Q: What does r2SCAN give for Ni5AuZn6 in Cmmm?
A: The C_abs/V of a small sphere in water (400–700 nm) is 22 μm²/μm³ and the C_abs/V of a small sphere in water (700–1350 nm) is 5.3 μm²/μm³.